First-principles data

| Formula | Symmetry | System | experiment | Functional | Result |
|---|---|---|---|---|---|
| tetragonal strontium tungstate | - | - | static permittivity = 8.1 (scheelite, ceramic, microwave frequency) | DFT-PBEsol | ε(0) 9.4 |
| orthorhombic MgHfFe2Pt2 | Imm2 | - | - | MACE-MPA-0 (machine-learned potential) | G_H 69.61 GPa; aggregate Young's modulus Y (VRH) 184.2 GPa |
| trigonal Ru3PtNi3Ge4 | P3m1 | (0001) plane strained biaxially by -1.5% | - | DFT-PBEsol | unit-cell parameter a 3.949 Å; c-axis length 11.03 Å; theoretical density 10.75 g/cm³; mean nearest-neighbour distance 2.401 Å; minimum first-shell distance around Ge 2.282 Å; distance from germanium to the furthest atom in its first coordination sphere 2.807 Å |
| trigonal ordered Sn0.2Si0.8C | P3m1 | - | - | MACE-MPA-0 (machine-learned potential) | C44 103.7 GPa |
| hexagonal Pb2SiC | P-6m2 | - | - | rev-vdW-DF2 | electronic DOS in a window of about ±0.2 eV centered on the Fermi energy 0.692 states/eV per atom |
| tetragonal Hf2ZrCN2 | I4/mmm | - | - | DFT-PBE | electronic DOS in a window of about ±0.2 eV centered on the Fermi energy 0.246 states/eV per atom |
| K3GaSe3 | P21/c | - | - | DFT-PBE | unit-cell parameter a 8.193 Å; unit-cell edge length b 13.37 Å; c-axis length 10.56 Å; theoretical density 3.079 g/cm³; mean nearest-neighbour distance 2.814 Å; β (conventional cell) 127.8 degrees |
| monoclinic AgCu7O4 | P2/m | - | - | DFT-r2SCAN | computed E_g 0.75 eV |